r²SCAN gives Sc6Zr2N (P-3m1, #164) a ρ of 3.97 g/cc, a formation energy ΔE_cp relative to the most competing phases of 88 meV per atom, a cohesive energy E_c of 4.89 eV atom⁻¹ and a D(E_F) of 0.80 per eV per atom.